r2SCAN+rVV10 gives a neutral Bi atom on Si's site in clean Si(001)-2×1, strained by +1.5% in its plane (2.44 nm² cell) (remark: the reference's carrier lies at the surface, so it depends on that one's depth) a ⟨d(Bi–host)⟩ for the bonds of Bi in the top atomic layer of 2.72 angstrom, a d_mean of the Bi–host bonds, Bi in the 2nd atomic layer of 2.70 angstrom, a mean Bi–host bond length in the third atomic layer (between the dimer rows) of 2.68 angstrom, an average Bi bond length to host neighbours, layer 3 (under a dimer row) of 2.85 angstrom, a mean bond length of Bi to its host neighbors in the fourth layer, inter-row site of 2.67 angstrom and an average Bi bond length to host neighbours, layer 4 (under a dimer row) of 2.67 angstrom.